HfPdGe<sub>2</sub> in P4/mmm, no. 123 by SevenNet-0 (machine-learned potential) → average volume per atom 16.9 Å³ per atom
Co<sub>2</sub>Al<sub>2</sub>Si in P-3m1, no. 164, under uniaxial strain of +2% in the [0001] direction, other dimensions fixed by MACE-MPA-0 (machine-learned potential) → lowest optical-branch frequency at the BZ center (negative for an imaginary mode) 187.3 cm^-1
AgBC<sub>4</sub>P<sub>3</sub>N in R3m, no. 160 by r²SCAN → average high-frequency dielectric constant 3.287, n<sub>∞</sub> (orientational average) 1.813, birefringence Δn (n<sub>e</sub> − n<sub>o</sub>) -0.206
Cd<sub>2</sub>Zn<sub>2</sub>S<sub>3</sub>Te in P3m1, no. 156 by PET-OMAD-S (machine-learned potential) → G<sub>H</sub> 18.41 GPa, Young's modulus E in the Hill approximation 49.82 GPa, c<sub>11</sub> 76.32 GPa, c<sub>12</sub> 43.95 GPa, c<sub>13</sub> 40.03 GPa, c<sub>33</sub> 114.9 GPa
orthorhombic Cu$_2$PbS$_2$Se$_2$Zn in No. 42, on the lattice of Cu2ZnGeS2Se2 by r²SCAN (remark: without LO-TO splitting) → ω<sub>max</sub>(Γ) 347 cm^-1
La<sub>2</sub>CuO<sub>2</sub> in I4/mmm, no. 139, cell parameters taken from La<sub>2</sub>ZnO<sub>2</sub> by mBEEF → density of states within about 0.2 eV of the Fermi energy 0.358 states/eV per atom
Cu<sub>2</sub>TlAlS<sub>4</sub> in I-4, no. 82 by PBEsol → formation energy from the elements -0.54 eV per atom
SrGeP2O8 in C2/m by RPA@r2SCAN → formation energy from the elements -2.55 eV per atom
Pd<sub>4</sub>Si in Cmmm, no. 65 by HSE06 → average volume per atom 15.1 Å³ per atom
RbGaH<sub>4</sub> in F-43m, no. 216, (111) in-plane biaxial strain of -0.5% by LDA → average volume per atom 15.4 Å³ per atom
LaSb2O4I in P4/mmm by DD-r2SCANH+SOC → calculated energy gap 1.37 eV
Ti2InAl3 in Cmmm by PET-OMat-S (machine-learned potential) → G<sub>H</sub> 61.52 GPa, Young's modulus E in the Hill approximation 152.2 GPa, ν<sub>VRH</sub> 0.237, longitudinal wave velocity of the polycrystalline aggregate 6.163 km/s, transverse sound velocity v<sub>t</sub> of the polycrystalline aggregate 3.617 km/s, Debye temperature Θ<sub>D</sub> from the average sound velocity 462.9 K
LaYO<sub>4</sub> in P1, no. 1 by HSE06 → crystal density 5.705 g/cm³, ⟨d<sub>NN</sub>⟩ 1.988 angstrom, a-axis lattice constant 5.556 angstrom, unit-cell edge length b 5.571 angstrom, c-axis lattice parameter 5.840 angstrom, average bond length from La to its 4 closest atoms 2.362 angstrom
ordered Mg<sub>0.25</sub>Cd<sub>0.75</sub>F<sub>2</sub> in Immm, no. 71 by optB86b-vdW (remark: doubtful: it includes the strain energy of another functional's geometry) → formation energy from the elements -2.60 eV per atom
HfTa<sub>3</sub>Cr<sub>8</sub> in P-4m2, no. 115 by PBEsol (remark: without LO-TO splitting) → ω<sub>max</sub>(Γ) 412 cm^-1
Rb<sub>4</sub>H<sub>4</sub>TeS<sub>3</sub> in Cm, no. 8 by PBEsol → crystal density 3.199 g/cm³, ⟨d<sub>NN</sub>⟩ 2.008 angstrom, a-axis lattice constant 14.09 angstrom, unit-cell edge length b 5.318 angstrom, c-axis lattice parameter 9.746 angstrom, lattice angle β of the conventional cell 125.9 deg